At the HISS level, a v_Si center in 4H-SiC (quasi-cubic Si site, spin moment 2 μB in charge state -2 and 1 μB in charge state -3) (remark: such barriers missed their lab check, and real ones can be far lower) shows a Marcus barrier for electron capture in charge state -2 of 0.02 eV.
According to RPBE on rescaled rev-vdW-DF2 geometries, W in place of one Si atom 2.5 Å below the Si-terminated tetragonal WSi2(112) surface (remark: the same calculation in rev-vdW-DF2 missed its lab check on pure metals) has a reaction energy ΔE for host + W(s) → W-substituted host + Si(s) of 1.95 eV and an energy of the impurity at this site relative to the same kind of site 4.4 Å deep (negative means more stable here) of -0.31 eV.
According to hybrid DFT (HSE06), interstitial W (W_i) diffusion in zircon-type HfSiO4 (path: the lowest for long-range travel along one line, charge +2) (remark: the supercell may bias an open shell's anisotropy; not checked against measurements) has a slope of migration energy vs. tensile biaxial strain in the (001) plane of -164 meV/%, a min. dE_m/dε over orientations (uniaxial stress ∥ [100], tensile ε > 0) of -84 meV/% and a maximum strain derivative of the migration barrier over orientations, uniaxial stress along [100] (tensile strain positive) of -72 meV/%.
At the DFT-PBEsol level, a Ba_Al center in alpha-Al2O3 in R-3c (q = -1, with off-site relaxation of the barium atom) shows a Ba–O distance for the 3 nearest O atoms among the neighbors of Ba and of its initial site of 2.21 Å, a spring constant for stretching between barium and each of the 3 closest oxygen atoms adjacent to it or to its initial position of 14.2 eV/Å², a d(Ba–O) for the 4th–6th nearest O atoms among those neighbouring Ba or its original site of 2.58 Å and a k_stretch(Ba–O) for the 4th–6th closest O to Ba among those adjacent to it or to its initial site of 3.1 eV/Å².
According to scalar-relativistic r2SCAN, a free pair of neutral cobalt and bromine atoms (for the lowest state found, signed by the polarity of the bromine end) has a μ(R = 0.6 Å) of 2.58 D, a μ(R = 0.7 Å) of 1.83 D, a μ(R = 0.8 Å) of 0.15 D, a μ(R = 0.9 Å) of -0.75 D, a μ(R = 1 Å) of 0.31 D and a μ(R = 1.1 Å) of -0.26 D.
At the r2SCAN-D4//ωB97X-D3(BJ) level, the Ta(CH3)3Cl + HCl abstraction channel of the gas-phase H + Ta(CH3)3Cl2 reaction (remark: the same calculation in ωB97M-V missed its lab check on transition metals' reaction enthalpies; strong spin-orbit coupling is left out) shows a molar reaction enthalpy Δ_rH at T = 298 K of 4.1 kJ/mol.
According to hybrid DFT (HSE06), Sn on Ga's site next to interstitial F in InGaZnO4 in P2/m (Ga and Zn ordered in rows, charge +1, spin 1/2, about Cs symmetry, nucleus: Ga with 4 O at 1.81 to 1.86 Å, 1.81 Å from the atom with the most spin) has an e²qQ/h for ⁶⁹Ga of 17.3 MHz, a nuclear quadrupole coupling asymmetry η of 0.11, a site spin magnetisation (Voronoi-cell integration) of -0.010 electrons, a spin-up minus spin-down s occupation in the atom's PAW sphere of -0.004 electrons, an atomic p spin population ρ_p (PAW sphere) of -0.007 electrons and a N_d↑ − N_d↓ in the atom's PAW sphere of 0.002 electrons.
At the HSE06-D3(BJ)//r2SCAN+rVV10 level, the reaction BH3(g) → BH2* + H* (dissociative adsorption) at the two atoms of one dimer (bare Si and bare Si) on clean Si0.5Ge0.5(001)-2×1, strained to the lattice of Si (−2.0%) (2.36 nm² cell) (remark: r2SCAN+rVV10 missed its lab check on barriers; one random arrangement of the alloy) shows an activation energy from the adsorbed state of 0.09 eV, a TS energy vs. separated reactants of -1.98 eV and an activation energy for the back reaction of 0.01 eV.
At the DFT (r2SCAN) level, a Ga atom (neighbours O at 1.87, 1.87, 1.88 and 1.93 Å; nearest metal Ga at 3.05 Å; 4.06 Å from the defect) at an O vacancy (charge +1; the missing O was bonded to 1 In and 2 Ga; nearest metals Ga at 1.7 Å, In at 2.0 Å, Ga at 2.4 Å, Zn at 2.7 Å and Ga at 3.6 Å) in amorphous In-Ga-Zn oxide (In:Ga:Zn = 1:2:1) (remark: not checked against measurements; a learned potential made the glass; this method's Ga and In couplings were 30 to 70% too small in two measured radicals; the isotropic part lacks core polarization; this form is never the stable one in HSE06) shows a ⁶⁹Ga isotropic hyperfine coupling constant of 62.9 MHz, a smallest-magnitude principal value of the ⁶⁹Ga hyperfine tensor of 60.7 MHz, a ⁶⁹Ga hyperfine tensor eigenvalue of second-largest magnitude of 61.0 MHz and a principal ⁶⁹Ga HFCC (largest in magnitude) of 66.9 MHz.
According to DFT-PBEsol, the band of the symmetric Hf-O stretch of O bonded to C and Hf (one mode per cell) at the reacting site after the step N-H* + Hf(OMe)4 → N-Hf(OMe)3* + MeOH on β-Si3N4(0001) covered with NH2 (6.0 nm⁻²) and NH (6.0 nm⁻²) (slab model with a cell area of 1.5 nm²) (remark: not checked against measurements; the product may have lower forms; less sure, as it couples to atoms that were held) has an out-of-plane IR intensity per cell of 12 km/mol.
According to DFT (r2SCAN), an isolated 0.71 nm thick (100) slab of cubic Co1 Si2 in Fm-3m (thickness 5 atomic layers, two Si-terminated surfaces, plus an ordered top-side O adlayer, areal density 7.1 at./nm²) (remark: this method missed its lab check on elements' work functions) has a mean work function φ (upper and lower surfaces) of 5.09 eV.
At the transition-state theory on HSE06-D3(BJ)//r2SCAN+rVV10 with a CCSD(T) cluster correction level, the reaction SiCl4(g) → SiCl3* + Cl* (dissociative adsorption) at two bonded surface atoms (bare Si and bare Si) on otherwise H-covered Si(110) (1.25 nm² cell) (remark: r2SCAN+rVV10 missed its lab check on barriers) shows a log10 of the rate in s⁻¹ per unoccupied site for gas-phase reactant at 1 Torr crossing the barrier at 400 °C of 0.3, a log10 of the rate in s⁻¹ per unoccupied site for gas-phase reactant at 1 Torr crossing the barrier at 600 °C of 0.6, a log10 of the rate in s⁻¹ per unoccupied site for gas-phase reactant at 1 Torr crossing the barrier at 800 °C of 0.8, a log10 of the rate in s⁻¹ per unoccupied site for gas-phase reactant at 1 Torr crossing the barrier at 1000 °C of 1.0, a log10 of the rate constant in s⁻¹ from the adsorbed state at 400 °C of 8.2 and a log10 of the rate constant in s⁻¹ from the adsorbed state at 600 °C of 9.0.
According to B2GP-PLYP-D3(BJ)//ωB97X-D3(BJ), the vapor-phase elimination of atomic Cl from TaCl4(NC4H8) to give TaCl3(NC4H8) (ligand: pyrrolidino) (remark: not checked against measurements) has a BDE at 0 K of 4.03 eV.
At the PBEsol on r2SCAN+rVV10 geometries level, a free-standing (111) film of 3 cation layers cut from non-polar orthorhombic (Pbcn) ZrO2 (indexed on a 5.0 × 5.6 × 5.2 Å cell, bare) (remark: not checked against measurements) shows an energy of the parent bulk crystal relative to the bulk monoclinic (P21/c) phase of 159.5 meV per cation.
According to PBE0-D3(BJ), gaseous SiH3(SH) has a dipole moment of the molecule, μ of 1.00 D, an orbital energy of the HOMO of -7.53 eV, a calculated ε_LUMO − ε_HOMO of 7.09 eV, a ZPE correction to the electronic energy of 89.0 kJ/mol, an absolute entropy at 298 K (standard state) of 273 J/(mol K) and a calculated harmonic wavenumber of the strongest IR absorption band of 921 1/cm.
At the r2SCAN+rVV10+SOC level, S-site Si in free-standing 1T-HfS2 single layer (remark: a shallow level, mostly set by the cell's size; depends on the cell's size; one charge is never the lowest in HSE06 (negative U); such values missed their lab check) shows a (+2/+1) thermodynamic transition level above the valence band edge of 0.99 eV, a (+2/+1) thermodynamic transition level below the conduction band edge of 0.57 eV and an ε(+2/+1) vs. vacuum of -5.65 eV.
According to rev-vdW-DF2 on r2SCAN+rVV10 geometries, the reaction Ta-N + H2O → Ta-OH + H-N of one molecule with one Ta-N bond in Ta3N5 (amorphous) (at one Ta–N–Ta bridge of 145° chosen for a low-energy transition state and product, scissile bond 1.93 Å, 6 N around the attacked Ta, 2 Ta around the leaving N) (remark: barely checked against measurements; a learned potential made the glass; other bonds change too; probably about 0.2 eV too low, to judge by coupled cluster on molecules; the search is unsure in glasses with a metal; next to no barrier is left with zero-point energy; the attacked bond doesn't fully break) has a barrier to reaction from the molecule's energetically most favourable state beside the bond of 0.05 eV.
According to PBEsol on r2SCAN geometries, the intrinsic stacking fault (ISF) on (111) in cubic In1 Sb1 in F-43m has a fault energy per unit area of 34.6 mJ/m².
At the rev-vdW-DF2 level, cyclo[C(CH2CH)CH(O)CHCHCHCH]* → cyclo[C(CHCH)CH(O)CHCHCHCH]* + H* on Ru(10-11) (remark: this method missed its lab check) shows an activation energy from the adsorbed reactant of 0.31 eV.
According to TASK, V_O with added Cl near the a-HfO2/a-In2O3 interface (z = 1.0 Å into amorphous HfO2, with z = 0 at interface 1) (remark: one site in one model; shallow levels aren't counted; includes a wider rearrangement of the stack) has a stable charge state at the VBM of amorphous In2O3 of 3 e and a q(E_F = E_CBM), a-In2O3 of 1 e.
According to DFT (r2SCAN), the (Al_Ga–F_N) defect complex in wurtzite GaN (net charge +2 e) has an average partial charge from Bader analysis of 2 nitrogen atoms 3.4 Å away from the defect center of -1.60 e, an average partial charge from Bader analysis of 2 gallium atoms 3.7 Å away from the defect center of 1.62 e, an average partial charge from Bader analysis of 2 gallium atoms 3.9 Å away from the defect center of 1.62 e, a Bader charge on a single N atom at 3.9 Å from the defect centre of -1.60 e and an average partial charge from Bader analysis of 2 nitrogen atoms 4.2 Å away from the defect center of -1.60 e.
At the ωB97M-V without VV10//ωB97X-D3(BJ) level, gaseous FeCpH(CO)2 (name: dicarbonyl(cyclopentadienyl)hydridoiron) (remark: not checked against measurements) shows a rotationally averaged electronic polarisability in the static limit of 15.8 Å³.
According to CCSD(T)//ωB97X-D3(BJ), the gas-phase dissociation C2F5Br → CF2Br + CF3 (parent molecule: bromopentafluoroethane) (remark: not checked against measurements) has a BDE at 0 K of 3.98 eV.
At the hybrid DFT (HSE06) level, a Pd_i center in orthorhombic N2 O1 Si2 in Cmc2_1 (remark: a lower state may be missing; this method missed its lab check) shows a highest stable charge q of 2 e and a lower limit of the stable charge states of -2 e.
At the hybrid DFT (HSE06) level, a Rh_W center in 2H-WSe2 shows a nearest-neighbor Rh-Se distance (charge state -2) of 2.39 Å and a displacement of Rh from the lattice site in charge state -2 of 0.67 Å.
At the r2SCAN-D4//ωB97X-D3(BJ) level, an intermediate of the gas-phase oxidative addition Ru(C2H5)Cp(CO) + CH4 → RuH(C2H5)(CH3)Cp(CO) (singlet, both breaking and forming bonds present) (remark: not checked against measurements) shows an enthalpy minus the summed enthalpies of the isolated reactants, all at 298 K of 39.5 kJ/mol.
According to optB88-vdW//r2SCAN+rVV10, the reaction MoCp2H2 → MoH(C5H5)2* + H* (MoCp2H2 = bis(cyclopentadienyl)dihydridomolybdenum) at a full inhibitor layer of aniline (bound by aniline → C6H6N* + ½ H2; 2.6 per nm²) on bare Mo(110) slab (1.54 nm² periodic slab model) (remark: not checked against measurements; a spectator ligand has slipped on or left its metal; the inhibitors move aside, over an unknown barrier) has an energy change of reaction from isolated reactants to adsorbed products of 2.23 eV.
At the ωB97M-V//PBE0-D3(BJ) level, the gas-phase reaction W(OtBu)6 + H2O → W(OH)(OtBu)5 + tBuOH (remark: not checked against measurements; the barrier from the reactants' complex may be much higher) shows an enthalpy of activation at 298 K (one step, relative to separated reactants) of 149.9 kJ/mol, a Δ‡G (one step, 298 K, 1 bar, from separated reactants) of 207 kJ/mol, a Δ‡G (one step, 500 K, 1 bar, from separated reactants) of 245 kJ/mol and a Δ‡G (one step, 700 K, 1 bar, from separated reactants) of 281 kJ/mol.
According to RPBE ΔSCF on r2SCAN+rVV10 geometries, a P atom (bonded to 2 H and C) of gaseous (tert-butyl)phosphine (PH2(tBu)) (isolated molecule) has a P 2p3/2 core ionization energy (vacuum-level reference, calibrated using one measured peak) of 135.98 eV and a XPS chemical shift of P 2p3/2 vs. P bonded to 3 H in PH3(g) of -1.06 eV.
According to r2SCAN+rVV10, an unsupported orthorhombic GeO2(100) film (α-PbO2 type, Pbcn, 4 cation layers) (indices in the a, b, c = 4.3, 5.3, 4.8 Å setting, adsorbate-free) (remark: not checked against measurements) has a cation sublattice layer spacing L1–L2 (L1 at the surface, both faces averaged) of 2.119 Å and a cation sublattice layer spacing L2–L3 (L1 at the surface, both faces averaged) of 2.142 Å.
According to PBEsol ΔSCF on r2SCAN+rVV10 geometries, an N atom (in H3N2; bonded to H and N, and to 2 Rh of the surface) of the adsorbed product of the step N2H4 → NHNH2* + H* (N2H4 dissociates at a bond to H) on Rh(111) (clean surface) (θ = 1.01 nm⁻²) (remark: not checked against measurements; the product may have lower forms) has a vacuum-referenced N 1s binding-energy shift (work function of the adsorbate-free surface added) vs. gas-phase N2H4 (N bonded to 2 H and N) of -1.27 eV.
At the ωB97X-D3(BJ) level, the pre-reaction complex of the gas-phase ligand exchange RhF6 + AlH(CH3)2 → RhHF5 + Al(CH3)2F (on the quartet potential energy surface) shows a Rh–F distance (bond broken in the reaction) of 1.99 Å, a MBO of the Rh–F bond that breaks in the reaction of 0.43, an Al–H distance (bond broken in the reaction) of 1.58 Å, a MBO of the Al–H bond that breaks in the reaction of 0.95, a distance between the Rh and H atoms that become bonded in the reaction of 3.87 Å and a rhodium-hydrogen bond order from Mayer analysis for the bond that the reaction forms of 0.00.